{"formula": "α-Al2O3", "sg": "R-3c", "case": "Hf on Al's site, charge -1, no free-carrier scattering, averaged over directions", "xc": "r2SCAN + T-matrix and Boltzmann transport", "remark": "this method missed its lab check on dopants that give free carriers; the defect's scattering is probably a little low; may not be converged in the phonon mesh", "κ_L at room temperature with 1 × 10¹⁷ defects/cm³ [W/mK]": 39.5, "κ_L at room temperature with 1 × 10¹⁸ defects/cm³ [W/mK]": 38.9, "k_L (300 K, defect conc. 1e19 cm⁻³) [W/mK]": 35.5, "κ_ph (T = 300 K, N_def = 1 × 10²⁰ cm⁻³) [W/mK]": 23.5, "k_L (300 K, defect conc. 1e21 cm⁻³) [W/mK]": 9.06}
{"formula": "second transition state in the aqueous cleavage of the Si-N bond of SiF2-NH in the ring SiF2NH(SiH2NH) (a cluster model of silicon nitride) by water (helped by H3PO4)", "case": "3 further explicit waters, etchant at 1 mol/L, associative path; at this point: 3 H transfers", "xc": "ωB97M-V/SMD//B3LYP-D4", "Si–N(leaving group) Wiberg bond index": 0.70, "q_IAO(central Si) [e]": 1.88, "IAO atomic charge on the departing N atom [e]": -1.18}
{"formula": "gas-phase ligand exchange Hf(N(CH3)2)4 + Al(CH3)2Cl → Hf(N(CH3)2)3Cl + Al(N(CH3)2)(CH3)2", "xc": "ωB97X-D3(BJ)", "entropy of reaction at 298 K and 1 bar [J/(mol K)]": -17.2, "zero-point vibrational energy contribution to the heat of reaction [kJ/mol]": 5.6}
{"formula": "orthorhombic (Pca2_1) Hf₀.₅Zr₀.₅O₂(001) ferroelectric capacitor with Ta-terminated TaN(111) electrodes at zero bias", "case": "8 cation planes thick, ordered alloy, rock-salt TaN strained to fit the film, abrupt single-domain model, polarization counted from cubic fluorite, with 1/2 O added for each outermost cation at its top interface, at the top electrode", "xc": "RPBE on r2SCAN+rVV10 geometries", "remark": "the same calculation in r2SCAN+rVV10 missed its lab check; an electrode reconstructed; includes any change in the interface's bonding", "n-type SBH difference between polarization states (away from minus toward the electrode) [eV]": -0.40}
{"formula": "amorphous In-Ga-O with In:Ga = 2:1", "case": "O atom (bonded to 3 In and 1 Ga; to 2 In and 1 Ga without the defect; 3.31 Å from the defect) at an O vacancy holding one H (charge -1; as H on metal; the missing O was bonded to 2 In and 1 Ga; nearest metals In at 1.9 Å, In at 2.0 Å, Ga at 2.8 Å, In at 3.4 Å and In at 3.4 Å)", "xc": "r²SCAN", "remark": "not checked against measurements; a learned potential made the glass; it may ionize in a larger cell; metals trap two of the electrons, and in HSE06 such forms are almost never as stable as charge +1; includes a lasting rearrangement of the glass; without the cell's charged background, about 0.2 eV higher per unit of positive charge; with the core hole its sign may differ", "initial-state ΔBE(O 1s) vs. the O mean in the defect-free film [eV]": 0.04, "ΔE_B(O 1s, initial state) with respect to the same site in the defect-free cell [eV]": 0.19}
{"formula": "α-cristobalite SiO2(101) with 4.9 single silanols per nm²", "case": "band of the bend of OH bonded to Si (mixed with the Si-O stretch of OH bonded to Si; the lower in wavenumber of 2 such; one mode per cell) at the reacting site before the step Hf-O-H* + AlMe3 → Hf-O-AlMe2* + CH4 (earlier: HfCl4 binds at O-H and loses Cl as HCl, then H2O replaces the grafted group's Cl with OH, releasing HCl (three times)), 1.6 nm² cell", "xc": "r2SCAN+rVV10", "remark": "not checked against measurements", "infrared band strength per cell for out-of-plane polarisation [km/mol]": 5.1}
{"formula": "clean Mo(100) + 7.6 N/nm²", "case": "recoil ejection of Mo from the surface, one trajectory following a 7.991 eV push of Mo directly away from the surface along its normal, 9 Mo-Mo and 4 Mo-N bonds holding it, 0.35 Å beneath the uppermost atom, 0.79 nm² cell at 0 K", "xc": "r2SCAN molecular dynamics", "restoring force F acting on the recoiling Mo atom at 14.45 fs [eV/Å]": 2.59, "restoring force F acting on the recoiling Mo atom at 26.89 fs [eV/Å]": 2.81, "restoring force F acting on the recoiling Mo atom at 43.38 fs [eV/Å]": 3.76, "restoring force F acting on the recoiling Mo atom at 63.03 fs [eV/Å]": 2.53, "restoring force F acting on the recoiling Mo atom at 88.29 fs [eV/Å]": 1.13, "restoring force F acting on the recoiling Mo atom at 119.17 fs [eV/Å]": 0.89}
{"formula": "interstitial-type O defect near the boundary of non-crystalline HfO₂ on non-crystalline In₂O₃", "case": "1.7 Å into the amorphous HfO2 from interface 2, bonded to 2 In + 1 O at charge +2, bonded to 2 Hf + 1 In at charge -2", "xc": "TASK", "remark": "one site in one model; a metastable level in HSE06; not converged with the cell's size; its depth differs with its charge; the same calculation in HSE06 missed its lab check", "(+2/+1) charge transition level above the a-In₂O₃ VBM [eV]": 0.82, "(+1/0) charge transition level above the a-In₂O₃ VBM [eV]": 0.57}
{"formula": "substitutional Rh on one Si site 4.2 Å below the Si-terminated TaSi₂(101̄2) surface", "xc": "r2SCAN+rVV10 on rescaled rev-vdW-DF2 geometries", "remark": "the same calculation in rev-vdW-DF2 missed its lab check on pure metals", "formation energy of substitutional Rh on the Si site (referenced to the elemental solids) [eV]": 1.26}
{"formula": "(Zn, Nb) co-doped BaTiO₃ perovskite (1 Zn and 2 Nb on Ti sites per 8 f.u.)", "case": "most favorable arrangement found, cell and ions relaxed, space group Cm (No. 8), referred to pseudo-cubic axes a ≤ b ≤ c", "xc": "GGA-PBEsol", "remark": "the same calculation in PBEsol on the r2SCAN+rVV10 structure missed its lab check", "a-axis high-frequency permittivity ε_∞": 5.73, "high-frequency relative permittivity ε_∞ in the b direction": 5.66, "ε^∞_cc": 5.66}
{"formula": "bare Ge(100) in the p(2×2) buckled-dimer reconstruction", "case": "Al atom (bonded to 3 C, and to Ge of the surface) of intact adsorbed AlEt3, θ = 0.78 nm⁻²", "xc": "r2SCAN ΔSCF on r2SCAN+rVV10 geometries", "remark": "its lab check passed, but had no case like this; its calibration, in a metal, may not carry over; at best metastable, as a reacted form is lower", "binding energy E_b of the aluminum 2p3/2 level with respect to the vacuum level of the surface without adsorbates (calibrated to one measured line) [eV]": 76.36}
{"formula": "fluorinated wurtzite ZnO(101̄0) slab, 11.9 F per nm²", "case": "surface F atom (bonded to Si of the adsorbate; level with the adsorbate-free surface's top heavy atom) beside reacted SiMe3Cl (split into C3H9Si (on F) and Cl (on Zn)), θ = 0.75 nm⁻²", "xc": "HSE06 ΔSCF on r2SCAN+rVV10 geometries", "remark": "its lab check passed, but had no case like this; the surface is metastable, as it has a lower form; other products may be lower", "binding energy E_b of the fluorine 1s level with respect to the vacuum level of the surface without adsorbates (calibrated to one measured line) [eV]": 692.19}
{"formula": "the reaction Ti(C6H6)2(g) → TiC(s) + 8 C(s) + 3 CH4(g)", "xc": "r2SCAN+rVV10//rev-vdW-DF2", "remark": "this method missed its lab check, putting depositions too far uphill", "electronic energy change of the reaction, ΔE [eV]": -5.92, "ΔG at 200 °C with each gas at 1 bar [eV]": -7.07, "ΔG at 300 °C with each gas at 1 bar [eV]": -7.28, "ΔG at 400 °C with each gas at 1 bar [eV]": -7.48}
{"formula": "ZrSiO4", "sg": "I41/amd", "case": "F on O's site next to interstitial H, charge 0", "xc": "r²SCAN", "mean Bader charge on 3 O atoms at 2.8 Å from the defect centre [e]": -1.48, "net Bader charge of one oxygen atom located 2.9 Å from the centre of the defect [e]": -1.45, "mean Bader charge on 2 O atoms at 3.2 Å from the defect centre [e]": -1.47, "net Bader charge of one oxygen atom located 3.4 Å from the centre of the defect [e]": -1.48, "net Bader charge of one oxygen atom located 3.5 Å from the centre of the defect [e]": -1.48, "net Bader charge of one zirconium atom located 4.1 Å from the centre of the defect [e]": 2.74}
{"formula": "TiH₂I₂ + H₂ → TiH₃I + HI (gas-phase protonolysis)", "xc": "collision-limit rate theory on ωB97M-V//ωB97X-D3(BJ)", "remark": "this method missed its lab check on rates; no saddle was found, and the real rate may be far lower", "log₁₀ of an upper limit to the reaction efficiency per collision at 100 °C in the high-pressure limit": -23.8, "log₁₀ of an upper limit to the reaction efficiency per collision at 200 °C in the high-pressure limit": -18.6, "log₁₀ of an upper limit to the reaction efficiency per collision at 300 °C in the high-pressure limit": -15.3, "log₁₀ of an upper limit to the reaction efficiency per collision at 400 °C in the high-pressure limit": -13.0}
{"formula": "a-La₂O₃", "case": "reaction La-O + NH3 → La-NH2 + H-O of one molecule with one La-O bond, at one 2.55 Å bond picked for a low transition state, with the attacked La bonded to 6 O, and the leaving O to 4 La at angles of 89°, 94° and 122° to the bond, at the transition state", "xc": "r2SCAN+rVV10", "remark": "a learned potential made the glass; other bonds change too; the attacked bond doesn't fully break", "imaginary vibrational frequency with the remaining glass atoms frozen [cm⁻¹]": 804, "separation between the La under attack and the departing O [Å]": 2.46, "distance between the attacked La and the N of the molecule [Å]": 3.08, "d(N_molecule–H_transferred) [Å]": 1.24, "distance between the leaving-group oxygen and the transferring hydrogen [Å]": 1.30}
{"formula": "osmium–mercury neutral-atom pair in isolation", "case": "lowest potential curve found, separated-atom asymptote set to zero", "xc": "scalar-relativistic r2SCAN", "remark": "not checked against measurements; lacks spin-orbit coupling, which matters here", "interaction energy at a separation of 2 Å [eV]": 4.250, "interaction energy at a separation of 2.2 Å [eV]": 1.171, "interaction energy at a separation of 2.4 Å [eV]": -0.025, "interaction energy at a separation of 2.6 Å [eV]": -0.378}
{"formula": "Si(111), with one H on each top Si atom, after 5.2 exchanges per nm² of H for F", "case": "one impact of a neutral 25 eV Ar atom, incident along the normal, on a line that passes 1.28 Å from F 1.6 Å above the top and 1.25 Å from Si 0.1 Å below the top, slab at 0 K", "xc": "PBEsol on r2SCAN geometries", "remark": "not checked against measurements; an atom ended towards the impact's periodic image; one trajectory, not a mean", "net reaction energy of the Ar impact, relaxed slab with Ar and all ejecta at rest, against the untouched slab and free projectile [eV]": 8.08}
{"formula": "bare rutile TiO₂(110)", "case": "ordered monolayer of the sulfonic acid C6H6O3S (R-SO3H → RSO3* + H*, R = phenyl, H* on a surface anion)", "xc": "optB88-vdW on rev-vdW-DF2 geometries", "remark": "not checked against measurements; sensitive to the slab's thickness; a small difference, which magnifies errors", "energy change per molecule added on taking the packing density from 2.61 to 3.49 per nm² (negative if energy is released) [eV]": -1.6}
{"formula": "acid ionization [Zr(C₂H₃O₂)₂(OH)₂(H₂O)](aq) ⇌ H⁺(aq) + [Zr(C₂H₃O₂)₂(OH)₃]⁻(aq)", "case": "ligand, in any protonation state: acetate", "xc": "r2SCAN-D4/SMD//B3LYP-D4 with 12 explicit outer waters", "remark": "the same calculation in ωB97M-V/SMD missed its lab check; the method's mean absolute error on like measurements is 2.6 log units", "acid dissociation exponent at 25 °C": 3.5}
{"formula": "Re adsorbed on free-standing single-layer 2H-WSe₂", "xc": "r2SCAN+rVV10 with spin–orbit coupling", "remark": "the same atoms are lower as another defect; such values missed their lab check", "(+1/0) donor level above the valence band [eV]": 0.07, "(+1/0) donor level below the conduction band [eV]": 1.34, "position of the +1/0 defect transition level relative to E_vac [eV]": -5.02, "(0/-1) acceptor level above the valence band [eV]": 0.85, "(0/-1) acceptor level below the conduction band [eV]": 0.56, "position of the 0/-1 defect transition level relative to E_vac [eV]": -4.24}
{"formula": "wurtzite BeO", "case": "diffusion of interstitial W, path: the lowest for long-range travel within one plane, charge +2", "xc": "DD-r2SCAN", "remark": "not checked against measurements", "migration energy barrier [eV]": 1.64}
{"formula": "AlN(10-10), with one NH2 on each top Al and one H on each top N", "case": "reaction N-H* + N-Al(NH2)2* → (N)2Al(NH2)* + NH3 (condensation; following N-H* + AlMe3 → N-AlMe2* + CH4 and then N-AlMe2* + NH3 → N-AlMe(NH2)* + CH4 and then N-AlMe(NH2)* + NH3 → N-Al(NH2)2* + CH4; the grafted Al is bonded to one N and one NH2 of the surface), 0.93 nm² cell", "xc": "r2SCAN+rVV10", "remark": "may be largely strain", "zero-point vibrational energy correction to the reaction energy with the products separated [eV]": -0.11}
{"formula": "rutile GeO₂", "case": "Tc replacing Ge, net magnetization 2 μB (q = +1), 3 μB (q = 0)", "xc": "HISS", "remark": "this method missed its lab check", "(+1/0) donor level above the valence band [eV]": 1.51, "(+1/0) donor level below the conduction band [eV]": 3.53}